When EuGe2-type CaSi2 (P-3m1) is calculated with vdW-DF, the formation energy per atom is -0.39 eV/atom. In experiments on CaSi2 (R-3m), the formation enthalpy is -151 kJ/mol, or -0.5217 eV/atom.

We ran rev-vdW-DF2 on NbSi5C3Ge3 (P3m1) and found that its formation energy per atom is 0.15 eV/atom.

When MgCdC12 (P6/mmm) is calculated with r²SCAN (remark: doubtful: it includes the strain energy of another functional's geometry), the formation energy per atom is 0.09 eV/atom.

We ran PBE+U on MnCo₂Cr₂O₈ (C2/m) and found that its formation energy per atom is -1.80 eV/atom.